First-principles data

When Ru in solid solution in Re (rhenium) in P63/mmc, no. 194 is calculated with PBEsol on r²SCAN geometries (remark: the same calculation in r2SCAN missed its lab check on differences between solutes), the equilibrium activation energy of diffusion by vacancies, from its most stable site is 5.47 eV.

When the reaction Sb (adatom) + Ge (top layer) → Sb (top layer) + Ge (adatom) (an adatom's exchange into the top layer) on clean germanium-terminated silicon (001) surface, 2×1 (A = 2.36 nm² per surface cell) is calculated with r²SCAN+rVV10 (remark: not checked against measurements), the reaction energy is -0.04 eV.

We ran transition-state theory on rev-vdW-DF2//r²SCAN+rVV10 on the reaction O-H* + SiH4 → O-SiH3* + H2 on amorphous HfO2 with 6.7 OH/nm² (1.19 nm² slab cell, gas phase at 10 Pa) (remark: this method missed its lab check on sticking probabilities; one patch of a glass that a learned potential made) and found that its log10 of the net rate per site in s⁻¹, ignoring competing reactions (150 °C) is -4.7, its log10 of the net rate per site in s⁻¹, ignoring competing reactions (250 °C) is -3.5, its log10 of the net rate per site in s⁻¹, ignoring competing reactions (350 °C) is -2.7 and its log10 of the net rate per site in s⁻¹, ignoring competing reactions (450 °C) is -2.2.

When one added water molecule (whole or as two hydroxyls) in amorphous InGaZnO4 of low density (5.53 g/cm³) (at a site beside a void where it rests at charge 0 as two hydroxyls, with O bonded to In at 2.11 Å, In at 2.16 Å, and O bonded to Ga at 1.89 Å, Zn at 2.02 Å) is calculated with r2SCAN meta-GGA (remark: a learned potential made the glass; not checked against measurements, and a related check on crystals missed; one site in one model), the energy as two hydroxyls less that as the whole molecule is -0.80 eV.

We ran DD-RSH-CAM on interstitial fluorine (F_i) in ZnO (zinc(II) oxide) (remark: a lower state may be missing; this method missed its lab check on levels) and found that its zero phonon line (electron capture at charge 0) is 1.86 eV, its relaxation energy (electron capture at charge 0) is 1.86 eV, its mean phonon energy (electron capture at charge 0) is 48 meV, its lower bound on the Huang Rhys factor (electron capture at charge 0) is 39.0 and its classical barrier to nonradiative capture (electron capture at charge 0) is 0.00 eV.

When the gas-phase dissociative electron attachment e⁻ + SiO(OH)2 → SiO(OH)⁻ + OH is calculated with CCSD(T)//ωB97X-D3(BJ) (remark: not checked against measurements), the thermochemical threshold energy at 0 K is 2.83 eV.

We ran r²SCAN+rVV10 on one Ti atom on substrate-free monolayer 1H-WS2 with a W-centred vacancy complex that includes all six S neighbours, three from each face (where the atom settles on the sheet) (remark: this method missed its lab check) and found that its distance from the sheet's mid-plane is 0.45 Å.

We ran LAK on r²SCAN geometries on an O atom (bonded to 3 In; 1.42 Å from the defect) at interstitial H (charge +1; as a hydroxyl; nearest metals In at 2.5 Å, In at 2.6 Å, In at 2.7 Å, In at 2.7 Å and In at 2.7 Å) in In2O3 in the amorphous state (remark: such values missed their lab check; a learned potential made the glass) and found that its quadrupole coupling C_Q of ¹⁷O is 2.74 MHz.